First-principles data

When ThCl2F2 (C2/m) is calculated with r2SCAN+rVV10, the bulk modulus is 31 GPa. When GdB2C (Cmmm) is calculated with r2SCAN, the shear modulus is 133 GPa and the Young's modulus is 317 GPa. When orthorhombic Tl2CuAuTe2 (Pmn21) is calculated with r2SCAN+rVV10, the volume is 26.0 Å³ per atom. When Li3ScO3 (P-31m) is calculated with r2SCAN, the volume is 9.5 Å³ per atom.